According to r²SCAN, LaPt2Be3 (space group P6/mmm) has a heat of formation of -0.64 eV per atom. According to r²SCAN, Cd3 K5 O8 Rb5 (space group Cm, #8) has a heat of formation of -1.21 eV per atom.